When Cu substituting for Si at the coincidence CoSi2–w-AlN interface (Si-terminated CoSi2(111), N-terminated AlN(000-1)) (substituting for Si 2.3 Å from the interface plane, one solute atom per 1.10 nm², matched at 9:13 surface cells, rotated by 13.9°, AlN strained by 0.7% and 0.7%) is calculated with DFT-r2SCAN (remark: not checked against measurements; an idealized interface, with no sites tried inside the AlN), the impurity segregation energy with respect to a substitutional lattice site in bulk CoSi2 (negative if bound) is -0.86 eV. We ran RPBE on Sn replacing Co at the coincident-site interface formed by Si-terminated CoSi2(111) and β-Si3N4(0001) (one solute atom per 0.49 nm², matched at 4:1 surface cells, rotated by 0°, Si3N4 strained by -1.2% and -1.2%) (remark: not checked against measurements; an idealized interface, with no sites tried inside the Si3N4; depends on the coverage, as the cell is narrow) and found that its minimum segregation energy over all sites, relative to a substitutional site in bulk CoSi2 (negative if bound) is -1.47 eV.